gaseous Ge(Me-amd)2, Me-amd: N,N'-dimethylacetamidinato / PBE0-D3(BJ) / minimum Ge-N distance from the central atom to a ligand 1.983 Å / d_max(Ge-N), center to ligand 2.244 Å / q_IAO of the central Ge 0.56 e / q_Bader(Ge), central atom 1.18 e